First-principles data

We ran r2SCAN on chalcopyrite BeGeP2 and found that its aa component of the lattice thermal conductivity tensor at 300 K (BTE with r2SCAN force constants) is 66.47 W/m-K, its lattice thermal cond. κ_latt ∥ b (T = 300 K, r2SCAN, Boltzmann eq.) is 66.47 W/m-K, its phonon thermal conductivity along the c axis at 300 K from r2SCAN Boltzmann transport calculations is 69.89 W/m-K, its MFP below which phonons contribute 50% of κ_lat at 300 K (r²SCAN, BTE) is 517.4 nm, its isotopically pure average lattice thermal conductivity at 300 K (r2SCAN, BTE) is 80.79 W/m-K and its 4ph share of heat-carrying phonon scattering at T = 300 K in r2SCAN is 5.4 %.

When La2N2S (space group C2/c) is calculated with r2SCAN's bands fitted to HSE06's (with spin-orbit coupling), the HSE06+SOC band gap of the bands used is 1.25 eV.

When LiGaSi (space group F-43m) is calculated with r2SCAN, the E_f is -0.2 eV/atom.

We ran r2SCAN on Tc4Al11 (space group P-1) and found that its E_f is -0.5 eV/atom.

We ran r2SCAN on the Li4TeO5(-121) surface (space group P-1) and found that its surface energy is 0.9 J m-2.

We ran r2SCAN on the (011) surface of Cs2Bi2O5 (cesium bismuth oxide) (space group P1) (remark: may be polar) and found that its surface energy is 0.3 J m-2.

We ran AMSET without the carriers' screening of phonons (r2SCAN's bands fitted to HSE06's, with spin-orbit coupling) on AgMg2InSe4 (silver magnesium indium selenide) (space group Pmn21) (temperature: 600, bands: hse06, carriers: electrons, doping: 19) and found that its electron mobility at 600 K (AMSET) is 87 cm²/(V s), its μe (AMSET, 600 K, second-best axis) is 90 cm²/(V s), its fraction of electron scattering due to polar phonons in the pure crystal at 600 K is 95 %, its polar optical phonon scattering rate of electrons in the pure crystal at 600 K is 97.0 per ps, its electron mobility at n = 10¹⁹ cm⁻³ and 600 K (AMSET) is 66 cm²/(V s) and its AMSET n-type conductivity at 600 K for n = 10¹⁹ cm⁻³ is 106 S/cm.

When rhombohedral BiFeO3 (space group R3c) (gap: G0W0, wavelength: 193, thickness: 500) is calculated with r2SCAN, the calculated Kane energy at the minimum direct band gap is 0.01 eV.